Crystal; Symmetry; Theory; Remark; Energy of mixing from K4Au2PBi and K4Au2PSb in the Amm2 structure [meV/atom]
orthorhombic K8Au4P2BiSb; Imm2, orthorhombic; LDA; doubtful: it includes the strain energy of another functional's geometry; 0.325